r²SCAN+rVV10 gives the etch step (*CH2)2(*O)SiF + H2O(g) → (*CH2)2SiF(OH) + *OH (H2O breaking the Si-O back bond; CH2 in place of two of the site's O neighbours) on (101) surface of α-cristobalite SiO₂ with a single-silanol density of 4.9 nm⁻² (periodic slab with a lateral area of 1.63 nm²) (remark: not checked against measurements) an energy change on adsorption of the intact reactant (negative if bound) of -0.71 eV, a ΔE_rxn from isolated reactants to product of 0.28 eV and a reaction energy E_rxn of product formation at the best site located, referenced to infinitely separated reactants of 0.22 eV.